Simulation summary

| Crystal | Case | Functional | Remark | Transition-state energy referenced to the reactants at infinite separation [eV] | Surface reaction barrier starting from the adsorbed state [eV] | ETS(inhibited) − ETS(uninhibited), each at its best site [eV] |
|---|---|---|---|---|---|---|
| amorphous SiO2 with 4.1 OH per nm² | reaction O-H* + HfCp(NMe2)3 → O-Hf(C5H5)(NMe2)2* + HNMe2 (HfCp(NMe2)3 = (cyclopentadienyl)tris(dimethylamido)hafnium) at a full inhibitor layer of butyltrihydroxysilane (bound by Si(nBu)(OH)3 + H* → SiC4H11O2* + H2O; 2.8 per nm²), 1.45 nm² cell | rev-vdW-DF2//r²SCAN+rVV10 | not checked against measurements; an unconfirmed saddle; one patch of a glass that a learned potential made; the slab has a lower form | 0.47 | 1.35 | 1.94 |
| bare Ru(0001) | reaction Ru(tmm)(CO)3 → C7H5O3Ru* + H* (by C-H scission; Ru(tmm)(CO)3 = tricarbonyl(trimethylenemethane)ruthenium) at a full inhibitor layer of bis(dimethylamino)dimethylsilane (bound by SiMe2(NMe2)2 → SiC6H17N2* + ½ H2; 1.9 per nm²), 1.57 nm² cell | rev-vdW-DF2//r²SCAN+rVV10 | not checked against measurements; an unconfirmed saddle; the inhibitors move aside, over an unknown barrier | 0.67 | 1.07 | 3.71 |